First-principles data

Calculations on an inhibitor layer of butanethiol (bound by BuSH → C4H9S* + ½ H2) on bare Ru(101̄0) slab (in-plane cell area 0.92 nm²) with rev-vdW-DF2//r2SCAN+rVV10 (remark: r2SCAN+rVV10 missed its lab check on layers' densities and losses; its electronic state is in doubt) yield a saturated surface coverage, with filling stopped when sites run out or the energy gain per further molecule is more than 2.0 eV below that of the first of 6.5 molecules per nm².
With optB88-vdW//r2SCAN+rVV10, we obtain for an inhibitor layer of benzoic acid (bound by PhCOOH + OH* → C7H5O2* + H2O) on a-HfO₂ with an OH site density of 6.7 sites/nm² (in-plane cell area 1.19 nm²) (remark: r2SCAN+rVV10 missed its lab check on layers' densities and losses; one patch of a glass that a learned potential made) a saturated surface coverage, with filling stopped when sites run out or the energy gain per further molecule is more than 1.0 eV below that of the first of 5.0 molecules per nm².
Calculations on an inhibitor layer of phenylphosphonic acid (bound by PhPO3H2 → PC6H6O3* + ½ H2) on pristine (100) surface of TiN (in-plane cell area 1.78 nm²) with r2SCAN+rVV10 (remark: this method missed its lab check on layers' densities and losses; its electronic state is in doubt) yield a saturated surface coverage, with filling stopped when sites run out or the energy gain per further molecule is more than 2.0 eV below that of the first of 4.5 molecules per nm².